compound, space group, system, theory, remark, result, experiment
Rb₂S, "Fm-3m, #225", temperature: 300, "Boltzmann equation in PET-MAD, on a structure that the potential relaxed and DFT didn't", -, "isotropic average of the lattice thermal conductivity κl at 300 K from MLP-based BTE calculations 2.90 W/(m K); largest principal value of the lattice thermal conductivity tensor at 300 K (machine learning interatomic potential, phonon BTE) 2.90 W/(m K); min. principal κL (300 K, BTE, MLIP) 2.90 W/(m K); anisotropy factor κ_lat(max)/κ_lat(min) at T = 300 K from the BTE with MLIP force constants 1.00; orientation-averaged phonon thermal conductivity at 300 K excluding phonon-isotope scattering (BTE with MLIP force constants) 2.91 W/(m K); mean relative phonon linewidth at 300 K (BTE, machine-learning potential) 4.9 %", -
NbNaN₂, "R-3m, #166", -, r2SCAN, -, E_f -0.99 eV atom⁻¹, -
KNdBi6, Fm-3m, -, r2SCAN+rVV10, 4f moments left out, total magnetic moment per atom 0.00 μB per atom, -
NbIBrCl₃, "P2₁, #4", -, r2SCAN+rVV10, -, total magnetic moment per atom 0.00 μB per atom, -
MnP-type NiGe, -, -, r2SCAN, -, ρ_calc 8.21 g cm⁻³; E_compound − E_competing phases -38 meV per atom; cohesive energy (E_coh) 4.53 eV atom⁻¹; density of states at the Fermi level 0.28 per eV per atom, -
Ca₆PN₃, "R3, #146", -, r2SCAN+rVV10, -, E_f -1.08 eV atom⁻¹, -
LiBF₄, "Cmcm, #63", -, r2SCAN, -, ρ_calc 2.59 g cm⁻³; E_compound − E_competing phases -80 meV per atom; cohesive energy (E_coh) 5.06 eV atom⁻¹, LiBF4 (orthorhombic): density 1.967 g/cm³
KBF₄, "Cmcm, #63", -, r2SCAN+rVV10, -, E_f -3.25 eV atom⁻¹, "KBF4 (orthorhombic, Pnma): formation enthalpy -3.258 eV/atom"
PbInBaH, "R3m, #160", -, r2SCAN+rVV10, -, total magnetic moment per atom 0.00 μB per atom, -
TlCuI2, I-4m2, -, r2SCAN+rVV10, -, electron density-of-states effective mass 1.18 m_0; effective electron mass mn* in the direction of lowest mass 0.47 m_0; heaviest principal electron mass 0.61 m_0; energy separation to the next conduction band at the CBM 0.71 eV; valence-band DOS effective mass 4.97 m_0; hole effective mass in the lightest direction 1.12 m_0, -
Zr₂CN, "P4/mmm, #123", -, r2SCAN, -, bulk resistivity at room temperature 14.3 μΩ·cm, -
LiTbW2O8, P2, -, r2SCAN, -, static dielectric constant 26.4, -